β-Ga2O3 (C2/m), Mg on Ga's site next to Zn on Ga's site, in its lowest form at each charge by DFT-HSE06 (remark: the spin is unsure; the supercell may bias an open shell's anisotropy; not checked against measurements) => change in formation energy at a hydrostatic volume change of -1.5% (charge 0) 141 meV, change in formation energy at a hydrostatic volume change of +1.5% (charge 0) -144 meV, change in formation energy at -2% biaxial strain in the (001) plane (charge 0) 343 meV, change in formation energy at +2% biaxial strain in the (001) plane (charge 0) -456 meV, change in formation energy at -1% strain under uniaxial stress along [100] (charge 0) 92 meV, change in formation energy at +1% strain under uniaxial stress along [100] (charge 0) -97 meV
sapphire (Al₂O₃), C atom occupying an O lattice site paired with a Cl atom occupying an O lattice site, in its lowest form at each charge by DFT-HSE06 (remark: not checked against measurements) => change in formation energy at a hydrostatic volume change of -1.5% (charge +1, Fermi level at the valence band top) 391 meV, change in formation energy at a hydrostatic volume change of +1.5% (charge +1, Fermi level at the valence band top) -386 meV, change in formation energy at -2% biaxial strain in the (001) plane (charge +1, Fermi level at the valence band top) 972 meV, change in formation energy at +2% biaxial strain in the (001) plane (charge +1, Fermi level at the valence band top) -742 meV, change in formation energy at -1% strain under uniaxial stress along [100] in the most favourable orientation (charge +1, Fermi level at the valence band top) 144 meV, change in formation energy at +1% strain under uniaxial stress along [100] in the most favourable orientation (charge +1, Fermi level at the valence band top) -149 meV
monoclinic HfO₂, Sn atom occupying a Hf lattice site paired with a W atom occupying a Hf lattice site, in its lowest form at each charge by DFT-HSE06 (remark: the supercell may bias an open shell's anisotropy; not checked against measurements) => change in formation energy at a hydrostatic volume change of -1.5% (charge 0) -51 meV, change in formation energy at a hydrostatic volume change of +1.5% (charge 0) 55 meV, change in formation energy at -2% biaxial strain in the (001) plane (charge 0) -174 meV, change in formation energy at +2% biaxial strain in the (001) plane (charge 0) 115 meV, change in formation energy at -1% strain under uniaxial stress along [100] (charge 0) -8 meV, change in formation energy at +1% strain under uniaxial stress along [100] (charge 0) 10 meV
diamond-cubic Ge (Fd-3m, no. 227), substitutional Bi paired with substitutional C, in its lowest form at each charge by DFT-HSE06 => change in formation energy at a hydrostatic volume change of -1.5% (charge 0) -53 meV, change in formation energy at a hydrostatic volume change of +1.5% (charge 0) 49 meV, change in formation energy at -2% biaxial strain in the (001) plane in the most favourable orientation (charge 0) -113 meV, change in formation energy at +2% biaxial strain in the (001) plane in the most favourable orientation (charge 0) 66 meV, change in formation energy at -1% strain under uniaxial stress along [110] in the most favourable orientation (charge 0) -61 meV, change in formation energy at +1% strain under uniaxial stress along [110] in the most favourable orientation (charge 0) -19 meV
diamond cubic Si (Fd-3m, no. 227), substitutional C paired with substitutional S, in its lowest form at each charge by DFT-HSE06 => change in formation energy at a hydrostatic volume change of -1.5% (charge 0) -177 meV, change in formation energy at a hydrostatic volume change of +1.5% (charge 0) 167 meV, change in formation energy at -2% biaxial strain in the (001) plane in the most favourable orientation (charge 0) -326 meV, change in formation energy at +2% biaxial strain in the (001) plane in the most favourable orientation (charge 0) 253 meV, change in formation energy at -1% strain under uniaxial stress along [110] in the most favourable orientation (charge 0) -150 meV, change in formation energy at +1% strain under uniaxial stress along [110] in the most favourable orientation (charge 0) -18 meV
beta-Si₃N₄, Al atom occupying a Si lattice site paired with Si on the N site, in its lowest form at each charge by DFT-HSE06 (remark: the pair may not be bound; not checked against measurements) => change in formation energy at a hydrostatic volume change of -1.5% (charge 0) 458 meV, change in formation energy at a hydrostatic volume change of +1.5% (charge 0) -455 meV, change in formation energy at -2% biaxial strain in the (001) plane (charge 0) 1361 meV, change in formation energy at +2% biaxial strain in the (001) plane (charge 0) -1462 meV, change in formation energy at -1% strain under uniaxial stress along [100] in the most favourable orientation (charge 0) 169 meV, change in formation energy at +1% strain under uniaxial stress along [100] in the most favourable orientation (charge 0) -239 meV
tetragonal ZrSiO₄ (I4₁/amd, no. 141), F atom occupying an O lattice site paired with a Si vacancy, in its lowest form at each charge by DFT-HSE06 (remark: the supercell may bias an open shell's anisotropy; not checked against measurements) => change in formation energy at a hydrostatic volume change of -1.5% (charge 0) 60 meV, change in formation energy at a hydrostatic volume change of +1.5% (charge 0) -86 meV, change in formation energy at -2% biaxial strain in the (001) plane (charge 0) 84 meV, change in formation energy at +2% biaxial strain in the (001) plane (charge 0) -212 meV, change in formation energy at -1% strain under uniaxial stress along [100] in the most favourable orientation (charge 0) -12 meV, change in formation energy at +1% strain under uniaxial stress along [100] in the most favourable orientation (charge 0) -89 meV
wurtzite AlN (P6₃mc, no. 186), Ca atom occupying an Al lattice site paired with a Mg atom occupying an Al lattice site, in its lowest form at each charge by DFT-HSE06 (remark: the spin is unsure; not checked against measurements) => change in formation energy at a hydrostatic volume change of -1.5% (charge 0) 336 meV, change in formation energy at a hydrostatic volume change of +1.5% (charge 0) -333 meV, change in formation energy at -2% biaxial strain in the (001) plane (charge 0) 723 meV, change in formation energy at +2% biaxial strain in the (001) plane (charge 0) -814 meV, change in formation energy at -1% strain under uniaxial stress along [100] in the most favourable orientation (charge 0) 128 meV, change in formation energy at +1% strain under uniaxial stress along [100] in the most favourable orientation (charge 0) -147 meV
periclase (MgO), Ga atom occupying a Mg lattice site paired with a Ti atom occupying a Mg lattice site, in its lowest form at each charge by DFT-HSE06 (remark: the supercell may bias an open shell's anisotropy; not checked against measurements) => change in formation energy at a hydrostatic volume change of -1.5% (charge +1, Fermi level at the valence band top) 53 meV, change in formation energy at a hydrostatic volume change of +1.5% (charge +1, Fermi level at the valence band top) -49 meV, change in formation energy at -2% biaxial strain in the (001) plane in the most favourable orientation (charge +1, Fermi level at the valence band top) 121 meV, change in formation energy at +2% biaxial strain in the (001) plane in the most favourable orientation (charge +1, Fermi level at the valence band top) -69 meV, change in formation energy at -1% strain under uniaxial stress along [110] in the most favourable orientation (charge +1, Fermi level at the valence band top) 44 meV, change in formation energy at +1% strain under uniaxial stress along [110] in the most favourable orientation (charge +1, Fermi level at the valence band top) 5 meV
cubic GaAs, Ir atom occupying a Ga lattice site, in its lowest form at each charge by DFT-HSE06 (remark: the spin is unsure) => change in formation energy at a hydrostatic volume change of -1.5% (charge 0) -18 meV, change in formation energy at a hydrostatic volume change of +1.5% (charge 0) 18 meV, change in formation energy at -2% biaxial strain in the (001) plane in the most favourable orientation (charge 0) -106 meV, change in formation energy at +2% biaxial strain in the (001) plane in the most favourable orientation (charge 0) -106 meV, change in formation energy at -1% strain under uniaxial stress along [110] in the most favourable orientation (charge 0) -38 meV, change in formation energy at +1% strain under uniaxial stress along [110] in the most favourable orientation (charge 0) -26 meV
alpha-quartz SiO₂ (P3₂21, no. 154), Hf atom occupying a Si lattice site paired with a N atom occupying an O lattice site, in its lowest form at each charge by DFT-HSE06 (remark: the supercell may bias an open shell's anisotropy; depends on the cell's size; not checked against measurements) => change in formation energy at a hydrostatic volume change of -1.5% (charge +2, Fermi level at the valence band top) -16 meV, change in formation energy at a hydrostatic volume change of +1.5% (charge +2, Fermi level at the valence band top) 34 meV, change in formation energy at -2% biaxial strain in the (001) plane (charge +2, Fermi level at the valence band top) 84 meV, change in formation energy at +2% biaxial strain in the (001) plane (charge +2, Fermi level at the valence band top) 19 meV, change in formation energy at -1% strain under uniaxial stress along [100] in the most favourable orientation (charge +2, Fermi level at the valence band top) -76 meV, change in formation energy at +1% strain under uniaxial stress along [100] in the most favourable orientation (charge +2, Fermi level at the valence band top) -68 meV